- vacant O site in low-density amorphous InGaZnO4 (mass density 5.53 g/cm³), sample #5, 168 atoms: HSE06 + transition-state theory with r2SCAN prefactors (remark: a learned potential made the glass; not checked against measurements; corrected for the glass's own relaxation) activation energy of the defect's diffusivity (charge +2, 100 to 400 °C) 1.42 eV, log10 of the diffusivity's Arrhenius prefactor in cm²/s (charge +2, 100 to 400 °C) -1.7
- amorphous indium gallium zinc oxide (In:Ga:Zn = 2:1:3 in atomic ratio) with interstitial hydrogen, sample #7, 162 atoms: HISS + transition-state theory with r2SCAN prefactors (remark: a learned potential made the glass; the activation energy is too high, to judge by measurements; the highest saddle's energy is only estimated) activation energy of the defect's diffusivity (charge +1, 100 to 400 °C) 1.28 eV, log10 of the diffusivity's Arrhenius prefactor in cm²/s (charge +1, 100 to 400 °C) -1.5
- interstitial H in amorphous In-Zn oxide (In:Zn = 5:1), 174-atom sample no. 5: HISS + transition-state theory with r2SCAN prefactors (remark: a learned potential made the glass; the activation energy is too high, to judge by measurements) activation energy of the defect's diffusivity (charge +1, 100 to 400 °C) 1.38 eV, log10 of the diffusivity's Arrhenius prefactor in cm²/s (charge +1, 100 to 400 °C) -0.5
- O-site vacancy in amorphous quaternary In–Ga–Zn–O, In:Ga:Zn = 4:2:3, sample #5, 168 atoms: r2SCAN + transition-state theory (remark: a learned potential made the glass; not checked against measurements) activation energy of the defect's diffusivity (charge +2, 100 to 400 °C) 1.43 eV, log10 of the diffusivity's Arrhenius prefactor in cm²/s (charge +2, 100 to 400 °C) -1.5
- O-site vacancy in amorphous quaternary In–Ga–Zn–O, In:Ga:Zn = 5:1:6, sample #7, 162 atoms: DD-PBE0 + transition-state theory with r2SCAN prefactors (remark: a learned potential made the glass; not checked against measurements; the highest saddle's energy is only estimated; corrected for the glass's own relaxation) activation energy of the defect's diffusivity (charge +2, 100 to 400 °C) 1.30 eV, log10 of the diffusivity's Arrhenius prefactor in cm²/s (charge +2, 100 to 400 °C) -1.4
- oxygen vacancy in amorphous In–Ga–O (In:Ga = 1:2), sample #4, 180 atoms: r2SCAN + transition-state theory (remark: a learned potential made the glass; not checked against measurements; corrected for the glass's own relaxation) activation energy of the defect's diffusivity (charge +2, 100 to 400 °C) 1.05 eV, log10 of the diffusivity's Arrhenius prefactor in cm²/s (charge +2, 100 to 400 °C) -2.2
- interstitial hydrogen in amorphous gallium zinc oxide (Ga:Zn = 2:1), sample #6, 168 atoms: DD-PBE0 + transition-state theory with r2SCAN prefactors (remark: a learned potential made the glass; the activation energy is too high, to judge by measurements) activation energy of the defect's diffusivity (charge +1, 100 to 400 °C) 1.31 eV, log10 of the diffusivity's Arrhenius prefactor in cm²/s (charge +1, 100 to 400 °C) -1.2
- O-site vacancy in amorphous quaternary In–Ga–Zn–O, In:Ga:Zn = 1:4:1, sample #3, 174 atoms: HSE06 (relaxed in HSE06) + transition-state theory with r2SCAN prefactors (remark: a learned potential made the glass; not checked against measurements) activation energy of the defect's diffusivity (charge +2, 100 to 400 °C) 1.54 eV, log10 of the diffusivity's Arrhenius prefactor in cm²/s (charge +2, 100 to 400 °C) -0.6